At the r²SCAN+rVV10//rev-vdW-DF2 level, AlH(CH3)(ads) on Al3Ta(110) (Al-term., 3.6 N(CH3)2/nm² preadsorbed) (1.4 nm² cell) (remark: the same calculation in rev-vdW-DF2 missed its lab check on clean surfaces; an adsorbed state may be short-lived) shows a formation energy (against Al(s) and CH4(g)) of -0.38 eV and a change in adsorption energy from the clean surface (positive if weaker) of -0.39 eV.

According to rev-vdW-DF2, SiH2CH3 adsorbed on a silicon-terminated TaSi2(10-12) slab precovered with 6.5 iodine atoms per nm² (1.53 nm² cell) (remark: this method missed its lab check on clean surfaces; an adsorbed state may be short-lived; the search may have missed a lower arrangement of the layer) has a formation energy (against CH4(g), SiH4(g) and H2(g)) of 0.56 eV and a change in adsorption energy from the clean surface (positive if weaker) of 1.39 eV.

According to r²SCAN+rVV10//rev-vdW-DF2, CH3C(CH)NH2 adsorbed on CoSi2(110) exposing both Co and Si atoms (remark: the same calculation in rev-vdW-DF2 missed its lab check) has a formation energy (against CH4(g), NH3(g) and H2(g)) of 2.07 eV.

According to HSE06 (relaxed in HSE06), oxygen interstitial (O_i) in a-In-Ga-Zn-O with In:Ga:Zn = 2:1:2 (at a site where it rests at charge 0 as a peroxide ion, with O bonded to Zn at 1.95 Å, In at 2.14 Å, and O bonded to In at 2.17 Å, In at 2.34 Å, Fermi level at the conduction band minimum, against ½O2) (remark: a learned potential made the glass; not checked against measurements, and a related check on crystals missed; one site in one model) has a formation energy (charge -1) of 0.62 eV and a formation energy (charge -2) of -0.43 eV.

According to HISS, O vacancy close to the Si(001)/HfSiO4 interface (2.9 Å into the amorphous HfSiO4 from interface 2, the lower (001) face of Si against HfSiO4, at a site bonded to 3 Hf, Fermi level at the VBM of Si, against O2 molecules) (remark: one site in one model; includes a wider rearrangement of the stack; not converged with the cell's size; not checked against measurements) has a formation energy (charge 0) of 5.11 eV.

According to r²SCAN+rVV10//rev-vdW-DF2, CH2CCHN adsorbed on Al/Cu-terminated θ-CuAl2(101) (remark: the same calculation in rev-vdW-DF2 missed its lab check; the surface itself rearranges) has a formation energy (against CH4(g), NH3(g) and H2(g)) of 4.07 eV.

At the rev-vdW-DF2 level, the cyclo[CCH2CHCHCCHCHCH] surface species on rhodium (100) (remark: this method missed its lab check) shows a formation energy (against CH4(g) and H2(g)) of 6.94 eV.

At the HSE06+D3(BJ) level, interstitial H near the interface of amorphous Al2O3 on SnO(001) (5.3 Å into the SnO from interface 2, bonded to 1 O at charge +1, bonded to 2 Sn at charge -1, Fermi level at the VBM of SnO, against H2 molecules) (remark: one site in one model; not checked against measurements) shows a formation energy (charge +1) of 0.72 eV, a formation energy (charge 0) of 1.55 eV and a formation energy (charge -1) of 1.78 eV.